Formula & Space group & Theory & Result \\
\hline
NpCuSrSe$_{4}$ & P2$_{1}$/m & r2SCAN & Cu 3d electron count per atom (filled states) 9.6; copper 3d band centre (filled states only, Fermi level at zero) -2.43 eV; Np 6d electron count per atom (filled states) 2.1; Np 5f electron count per atom (filled states) 4.1; neptunium 5f band centre (filled states only, Fermi level at zero) -0.69 eV; Se 4p electron count per atom (filled states) 4.7 \\
NiCe$_{2}$BaS$_{5}$ & I4/mcm & r2SCAN & Ba 5p electron count per atom (filled states) 6.0; occupied Ba 5p band center relative to the valence band maximum -13.27 eV; Ce 5d electron count per atom (filled states) 1.8; Ce 4f electron count per atom (filled states) 1.2; occupied Ce 4f band center relative to the valence band maximum -0.36 eV; Ni 3d electron count per atom (filled states) 8.5 \\
AgLaOTe & P4/nmm & r2SCAN & O 2p electron count per atom (filled states) 4.7; occupied O 2p band center relative to the valence band maximum -3.63 eV; Te 5s electron count per atom (filled states) 1.8; occupied Te 5s band center relative to the valence band maximum -11.10 eV; Te 5p electron count per atom (filled states) 4.8; occupied Te 5p band center relative to the valence band maximum -2.45 eV \\
In$_{2}$Ni$_{2}$La & C2/m & r2SCAN & La 5d electron count per atom (filled states) 2.2; lanthanum 5d band centre (filled states only, Fermi level at zero) -2.59 eV; La 4f electron count per atom (filled states) 0.2; lanthanum 4f band centre (filled states only, Fermi level at zero) -1.62 eV; Ni 3d electron count per atom (filled states) 8.9; nickel 3d band centre (filled states only, Fermi level at zero) -1.77 eV \\
Pr$_3$AlN & #221 & r²SCAN+rVV10 & Pr 5d electron count per atom (filled states) 1.9; praseodymium 5d band centre (filled states only, Fermi level at zero) -1.80 eV; Al 3p electron count per atom (filled states) 2.4; aluminum 3p band centre (filled states only, Fermi level at zero) -1.22 eV; N 2p electron count per atom (filled states) 4.0; nitrogen 2p band centre (filled states only, Fermi level at zero) -3.04 eV \\
MoCaBa$_{2}$O$_{6}$ & C2/m & r2SCAN & Ba 5p electron count per atom (filled states) 5.9; occupied Ba 5p band center relative to the valence band maximum -10.63 eV; Mo 4d electron count per atom (filled states) 3.3; occupied Mo 4d band center relative to the valence band maximum -3.81 eV; O 2p electron count per atom (filled states) 5.1; occupied O 2p band center relative to the valence band maximum -1.69 eV \\
PdLa$_{2}$BaO$_{5}$ & P4/mbm & r2SCAN & Pd 4d electron count per atom (filled states) 8.5; occupied Pd 4d band center relative to the valence band maximum -2.19 eV; O 2p electron count per atom (filled states) 4.9; occupied O 2p band center relative to the valence band maximum -2.30 eV \\
PdGe$_{13}$Si$_{17}$P & P1 & r2SCAN & Pd 4d electron count per atom (filled states) 9.2; palladium 4d band centre (filled states only, Fermi level at zero) -3.93 eV; Ge 4s electron count per atom (filled states) 1.3; germanium 4s band centre (filled states only, Fermi level at zero) -9.50 eV; Ge 4p electron count per atom (filled states) 2.7; germanium 4p band centre (filled states only, Fermi level at zero) -3.93 eV \\
BaKAsO$_{4}$ & Pnma & r2SCAN & As 4p electron count per atom (filled states) 1.2; occupied As 4p band center relative to the valence band maximum -3.79 eV; O 2p electron count per atom (filled states) 5.1; occupied O 2p band center relative to the valence band maximum -1.54 eV \\
Sc$_{2}$GeTe & R3m & r2SCAN & Sc 3d electron count per atom (filled states) 1.8; scandium 3d band centre (filled states only, Fermi level at zero) -1.99 eV; Ge 4s electron count per atom (filled states) 1.5; germanium 4s band centre (filled states only, Fermi level at zero) -8.20 eV; Ge 4p electron count per atom (filled states) 3.4; germanium 4p band centre (filled states only, Fermi level at zero) -1.78 eV \\
La$_{2}$SF$_{4}$ & R-3m & r2SCAN & F 2p electron count per atom (filled states) 5.5; occupied F 2p band center relative to the valence band maximum -4.30 eV \\
GaBa$_{4}$Br$_{3}$ & P2/c & r²SCAN+rVV10 & Ba 5p electron count per atom (filled states) 5.9; barium 5p band centre (filled states only, Fermi level at zero) -14.65 eV; Ga 4s electron count per atom (filled states) 1.7; gallium 4s band centre (filled states only, Fermi level at zero) -5.10 eV; Ga 4p electron count per atom (filled states) 3.7; gallium 4p band centre (filled states only, Fermi level at zero) -0.50 eV \\